C, Hf migration by the interstitial mechanism, diamond-cubic, charge +1, unpaired electrons: 1 | RPA+ on r²SCAN's orbitals (remark: In r2SCAN a form with the displaced host atom further from the guest, or the host further rearranged, lies up to 1.2 eV below the lowest compact form; The program warned of lost_moment) | 3D migration barrier 2.53 eV
zincblende zinc sulfide, B_i migration, 1- charge state | RPA+ on r²SCAN's orbitals (remark: this method missed its lab check) | 3D migration barrier 0.68 eV